Within TM, SeSiY2 (P4/mmm, tetragonal) is found to have an enthalpy of formation of -1.41 eV per atom. Within PBEsol+DMFT, AgAl5Ti (P4/mmm, tetragonal) is found to have a largest paramagnetic-state d-shell local moment at long times of 0.128 μB, a largest instantaneous d-electron local moment of 1.662 μB and a quasiparticle mass enhancement 1/Z of 1.083. ordered Sr2NCl0.5I0.5 (R-3m, rhombohedral) was studied in DFT (r2SCAN), where its atomic volume equals 25.1 Å3/atom. C2F4 (TFE) (P21/c, monoclinic) (pressure: 1 GPa) was studied in rVV10 (remark: without LO-TO splitting), where its highest optical phonon frequency at Γ equals 1836 cm⁻¹. Within r2SCAN+rVV10, I6Na2Ru (R-3, rhombohedral) is found to have a bulk modulus K of 15 GPa. Within DFT (r2SCAN), AlAuTi (I4mm, tetragonal) is found to have a DOS near E_F (about ±0.2 eV) of 0.497 states/eV per atom, an average Fermi velocity of 4.387 10⁵ m/s, a ħω_p (directional average) of 4.244 eV, a basal-plane Drude plasma energy ħω_p of 4.220 eV, a Drude ħω_p (c-axis component) of 4.292 eV and a ρ × λ (directional average) of 13.48 10⁻¹⁶ Ω m². WPtAg (P4/nmm) (-2.4% biaxial strain in the (001) plane) was studied in PET-OMat-S (machine-learned potential), where its lowest optical-branch frequency at the BZ center (negative for an imaginary mode) equals 40.61 cm⁻¹. AlTaZr (Imma, orthorhombic) was studied in DFT (LDA), where its enthalpy of formation equals -0.26 eV per atom. ClFILu (R3m, rhombohedral) was studied in r2SCAN+D3(BJ), where its conduction-band effective mass equals 0.77 mₑ. V2S3 (vanadium sesquisulfide) (R-3c, rhombohedral) (pressure: 6 GPa) was studied in HISS, where its computed E_g equals 0.00 eV. Within hybrid DFT (HSE06), MgNiO2 (P4/mmm, tetragonal) is found to have a lowest optical-branch frequency at the BZ center (negative for an imaginary mode) of 215.2 cm⁻¹. Hg3PbTe5Zn (R3m, rhombohedral) was studied in hybrid DFT (HSE06), where its enthalpy of formation equals -0.32 eV per atom.